{"formula": "tBuNH2 adsorbed on Si(100)-(2×1), with one H on each dimer atom", "case": "intact molecule, surface coverage 0.85 nm^-2", "xc": "r²SCAN+rVV10", "shortest nonbonded H···H distance between adsorbate and surface [angstrom]": 2.30}